{"formula": "SrP₃", "sg": "C2/m", "xc": "HSE06 hybrid DFT", "theoretical widest gap near the Fermi level [eV]": 0.985, "theoretical gap between filled and empty levels [eV]": 0.985}
{"formula": "ordered Sn₀.₅Si₂.₅Ge₂C", "sg": "P1", "case": "neutral vacant C site (next to 3 Si and 1 Sn), 24-site supercell, all Δμ = 0 relative to the elemental phases", "xc": "DFT (PBEsol)", "remark": "doubtful: it relaxed to a cell whose proportions differ from the given one's by over 8%", "formation energy [eV]": -1.28}
{"formula": "La₃RuIn", "sg": "P6₃/mmc", "case": "(101̄0)-oriented surface, slab thickness = 13.0 Å", "xc": "HSEsol", "density of states within about 0.2 eV of the Fermi level [states/eV per atom]": 0.539}
{"formula": "Rb₂TlInI₄", "sg": "P2/m", "case": "Br at the I position (next to 2 In, 3 Rb and 1 Tl), 1 out of 16", "xc": "HSE06 hybrid DFT", "lattice constant a [Å]": 8.874, "lattice constant b [Å]": 5.125, "lattice constant c [Å]": 8.874, "mean distance from the doped site to its 6 nearest neighbours [Å]": 3.516, "change in volume per atom [%]": -0.990}
{"formula": "Ba₄SnP", "sg": "P4/mmm", "case": "(1 0 1)-oriented surface, slab thickness = 4.6 Å", "xc": "r2SCAN meta-GGA", "work function [eV]": 1.95}
{"formula": "Rh₂Sb", "sg": "Pnma", "case": "(1 0 0)-oriented surface, slab thickness = 11.4 Å", "xc": "rev-vdW-DF2", "density of states within about 0.4 eV of the Fermi level [states/eV per atom]": 0.894}
{"formula": "Ti₂GaC", "sg": "R3m", "xc": "PET-MAD-S 1.6 (machine-learned potential)", "elastic constant C44 [GPa]": 90.69, "Poisson's ratio (Hill average)": 0.214}
{"formula": "Sr2InSn", "sg": "Fm-3m", "case": "(110) surface, 11.3 Å film", "xc": "HSE06 hybrid DFT", "theoretical band gap [eV]": 0.00}
{"formula": "FeMn₂S₄", "sg": "Cm", "xc": "HSE06 hybrid DFT", "largest spin moment on one atom [μB]": 4.043}
{"formula": "Cd4As3P5", "sg": "P1", "xc": "SevenNet-l3i5 (machine-learned potential)", "volume [Å³/atom]": 26.0}
{"formula": "PdZrMoSe₆", "sg": "Cm", "case": "neutral vacant Se site (site 5 of 6), 27-site supercell, all Δμ = 0 relative to the elemental phases", "xc": "DFT-LDA", "remark": "doubtful: it includes the strain energy of another functional's geometry", "formation energy [eV]": 2.18}
{"formula": "PtPdF₅", "sg": "C2/c", "case": "Ir at the Pt position, 1 out of 4", "xc": "r²SCAN+rVV10", "remark": "doubtful", "net spin moment of the cell [μB]": 0.823}
{"formula": "hafnium mononitride (HfN)", "sg": "P6₃/mmc", "case": "(101̄0)-oriented surface, slab thickness = 13.5 Å", "xc": "HSE06 hybrid DFT", "remark": "doubtful: it includes the strain energy of another functional's geometry", "surface energy [J/m2]": 2.17}
{"formula": "Sc₂InN", "sg": "R3̄m", "case": "neutral In interstitial, 28-site supercell, all Δμ = 0 relative to the elemental phases", "xc": "r2SCAN meta-GGA", "formation energy [eV]": 3.10}
{"formula": "V2Mo", "sg": "I4/mmm", "case": "(110) surface, 6.4 Å film", "xc": "r2SCAN meta-GGA", "surface energy [J/m2]": 2.81}
{"formula": "L12 TiAl3", "sg": "Pm-3m", "case": "Zr substituting for Ti, 1 in 8", "xc": "r²SCAN+D3(BJ)-ATM", "substitution energy [eV]": -0.26}
{"formula": "CuCd₂GaS₄", "sg": "Cm", "case": "(0 1 0)-oriented surface, slab thickness = 5.8 Å", "xc": "HSE06 hybrid DFT", "theoretical band gap [eV]": 1.98}
{"formula": "Sc₄ZrRh", "sg": "C2/m", "case": "(1 1 0)-oriented surface, slab thickness = 6.3 Å", "xc": "BEEF-vdW", "work function [eV]": 3.17}
{"formula": "Sc2Zr2Ag", "sg": "I4/mmm", "xc": "DFT-LDA", "remark": "doubtful: it includes the strain energy of another functional's geometry", "formation energy [eV/atom]": -0.12}
{"formula": "V5Se4", "sg": "I4/m", "case": "La substituting for V (12-fold site), 1 in 15", "xc": "r2SCAN meta-GGA", "substitution energy [eV]": 3.66}
{"formula": "CaRuCoAs2", "sg": "I-4m2", "case": "(100) surface, 7.9 Å film", "xc": "DFT-LDA", "density of states within about 0.2 eV of the Fermi level [states/eV per atom]": 0.680}
{"formula": "LaPdIn", "sg": "P6̄2m", "case": "(101̄0)-oriented surface, slab thickness = 6.6 Å", "xc": "r2SCAN meta-GGA", "mean distance to the nearest neighbour [Å]": 2.889, "distance between the film's outermost nuclei [Å]": 5.118, "shortest distance between two atoms [Å]": 2.774}
{"formula": "CaNiSb₂", "sg": "P4/nmm", "case": "neutral vacant Sb site (4-fold site), 32 atoms per supercell", "xc": "r2SCAN meta-GGA", "mean outward shift of the defect site's first shell of neighbours [Å]": -0.411, "largest shift of a host atom [Å]": 0.420}
{"formula": "KMnCO₃F", "sg": "P6̄c2", "case": "Au at the Mn position, 1 out of 6", "xc": "SCAN+rVV10", "remark": "not the ground state", "net spin moment of the cell [μB]": 24, "largest spin moment on one atom [μB]": 4.568}
{"formula": "YWC₂", "sg": "Pnma", "case": "(1 1 0)-oriented surface, slab thickness = 7.2 Å", "xc": "WC", "remark": "doubtful: it includes the strain energy of another functional's geometry", "surface energy [J/m2]": 2.69}
{"formula": "tungsten(VI) oxide (WO₃)", "sg": "P4̄2₁m", "case": "Co at the W position, 1 out of 8", "xc": "r2SCAN meta-GGA", "net spin moment of the cell [μB]": 3, "largest spin moment on one atom [μB]": 0.918}
{"formula": "Ti₂NiAu", "sg": "P4mm", "xc": "r2SCAN meta-GGA", "lattice constant a [Å]": 3.166, "lattice constant c [Å]": 6.025, "density [g/cm³]": 9.664, "mean distance to the nearest neighbour [Å]": 2.619, "shortest distance between two atoms [Å]": 2.525}
{"formula": "Ga5AlN5As", "sg": "P3", "case": "In substituting for Ga (site 3 of 3), 20% In", "xc": "revTPSS", "theoretical widest gap near the Fermi level [eV]": 0.969, "theoretical gap between filled and empty levels [eV]": 0.969}
{"formula": "Sn2GeSi", "sg": "Pm", "xc": "r2SCAN meta-GGA", "formation energy [eV/atom]": 0.13}
{"formula": "CoPtNi₃", "sg": "I4mm", "case": "(1 1 0)-oriented surface, slab thickness = 3.6 Å", "xc": "HISS", "net magnetic moment [μB/atom]": 1.01}
{"formula": "Zn2Pt19Ag15", "sg": "Cm", "case": "middle pair", "xc": "r2SCAN meta-GGA", "remark": "doubtful: the reference from which the result counts may be unsound", "interaction energy of the pair (negative for attraction) [eV]": -0.173}
{"formula": "Ta₂Pd₄Hg₃", "sg": "C2/m", "xc": "DFT (PBEsol)", "density of states within about 0.4 eV of the Fermi level [states/eV per atom]": 0.633}